H at an interstitial site in low-density amorphous InGaZnO4, ρ = 4.75 g cm⁻³, 168-atom sample no. 7, Fermi level at the conduction band minimum, against ½H2; HISS (remark: a learned potential made the glass; not checked against measurements); most-stable-site formation energy (charge -1, only hydridic H counted at -1) -0.17 eV